Computed values

- intermetallic AgSn2Bi(001) (Cmcm), 12.8 Å film: r2SCAN (remark: doubtful) work function Φ 4.17 eV